DFT results

| crystal | symmetry | system | theory | remark | formation energy [eV] |
|---|---|---|---|---|---|
| SnGe4Si | P1 | neutral Sn vacancy (next to 4 Ge), 24-atom cell, from the pure elements | SCAN | doubtful: it includes the strain energy of another functional's geometry | 2.5 |